First-principles data

| formula | space group | theory | result |
|---|---|---|---|
| PuI2Cl | Immm | r2SCAN+rVV10 | DOS-weighted average of E − E_VBM over occupied Cl 3p states -3.45 eV |
| Ag2InBS4 | I-4 | r²SCAN | shear modulus μ 17.7 GPa; modulus of elasticity in tension 49.2 GPa; negative ratio of transverse to axial strain 0.39; mass per unit volume 4.82 g cm⁻³; bulk modulus under hydrostatic loading 73.6 GPa; universal anisotropy index A^U 0.29 |